Computed values

r2SCAN gives the (0001) facet of SrNi₃Ge₂ (#194) (non-spin-polarized) a surface energy per unit area of 1.19 J/m².
r2SCAN+rVV10 gives the (100) facet of tetragonal TlSe (#140) a surface energy per unit area of 0.34 J/m².
r2SCAN+rVV10 predicts that the (100) facet of SrLa₂Se₄ (#122) (alternative termination) (remark: may be polar) has a surface energy per unit area of 1.02 J/m².
r2SCAN+rVV10 predicts that the (010) facet of BaMgF₄ (#36) has a surface energy per unit area of 0.48 J/m².
r2SCAN gives the (010) surface of CrUO4 (Pbcn) a surface energy per unit area of 1.71 J/m².
r2SCAN+rVV10 predicts that the (001) facet of Pd₅Au (#65) has a surface energy per unit area of 2.01 J/m².
r2SCAN+rVV10 predicts that the (015) surface of Na3Ag4Sb4 (Immm) has a surface energy per unit area of 0.63 J/m².
r2SCAN gives the (010) facet of wurtz-stannite Cu₂CdSiSe₄ a surface energy per unit area of 0.19 J/m².